Computed values

Q: What does DFT (PBE) give for SnSi4C5 in Imm2, No. 44 (-4.5% biaxial strain in the (001) plane, other dimensions held)?
A: The mean in-plane stress, positive in tension is -24.97 GPa.

Q: What does DFT (PBE) give for FeLaSb3 in Pbcm, No. 57?
A: The lattice constant a is 13.19 Å, the lattice constant b is 6.145 Å and the lattice constant c is 6.101 Å.

Task: estimate the GW (G₀W₀@PBE) result for α-NaOH (-1.5% uniaxial strain along [100]).
Answer: calculated band gap 5.63 eV

Task: estimate the PW91+U result for FeSrCO2 in P4/mmm, No. 123 (-4.5% uniaxial strain along [001]).
Answer: net moment 0.40 μB/atom

Task: estimate the TPSS result for 18R-ZnS (started as R3m (form 1)).
Answer: calculated smallest direct gap 2.230 eV
In the lab, ZnS (zincblende, F-43m) shows a band gap of 3.7 eV (300 K).

Q: What does DFT-LDA give for calcite-type AlBO3 in R-3c, No. 167?
A: The calculated smallest direct gap is 5.823 eV.

Task: estimate the PET-OMAD-S (machine-learned potential) result for Ti2NF2Cl in Pmmm, No. 47 (-3% uniaxial strain along [010]).
Answer: volume 12.9 Å³/atom

Q: What does PBE0 give for Ti2BaSrO6 in P4/mmm, No. 123?
A: The calculated band gap is 4.05 eV.
Experimentally, Ba0.5Sr0.5TiO3 (alloy, Pm-3m) has an optical gap of 3.2 eV (film, spin-coated at 8000 rpm on Si, annealed at 850 C, Tauc plot from reflectance).

Q: What does GFN1-xTB (tight binding) give for Ga2PAs in R3m, No. 160 (on the lattice of In2PAs)?
A: The elastic constant C44 is 23.95 GPa, the Poisson's ratio (Hill average) is 0.150, the longitudinal speed of sound in a polycrystal is 4.050 km/s, the transverse speed of sound in a polycrystal is 2.599 km/s and the elastic Debye temperature is 282.5 K.

Q: What does DFT (PBE) give for Sn2GeSiO8 in Imm2, No. 44 (-1.2% biaxial strain in the (001) plane)?
A: The calculated band gap is 1.45 eV.

Q: What does DFT (PBE) give for TlCsBr3 in Pm-3m, No. 221 (-1.5% uniaxial strain along [110])?
A: The density of states within about 0.2 eV of the Fermi level is 0.242 states/eV per atom, the energy relative to the unstrained cell is 0.475 meV/atom and the uniaxial stress, positive in tension is -0.246 GPa.

Q: What does DFT-LDA give for SnCuAg2 in P2_1/m, No. 11 (-1.2% biaxial strain in the (001) plane) (remark: doubtful: the k-mesh, or the interpolation on it, may be too coarse)?
A: The density of states within about 0.2 eV of the Fermi level is 0.258 states/eV per atom.